Calculated properties

MACE-MPA-0 (machine-learned potential) predicts that the (100) surface of InAu2Sb (space group Pmmn) (8.8 Å film) has a surface energy of 0.52 J/m². PBEsol predicts that the (100) face of Ta4Ga2N (space group #55) (film 3.6 angstroms in thickness) has a surface energy of 2.67 J/m². HSE06 predicts that the (100) face of Ba2MgS2I2 (space group #139) (film 5.0 angstroms in thickness) has a surface energy of 0.32 J/m². GAM gives the (11-20) face of ZrTiAs2 (space group #186) (film 9.2 angstroms in thickness) (remark: doubtful: it includes the strain energy of another functional's geometry) a surface energy of 1.11 J/m².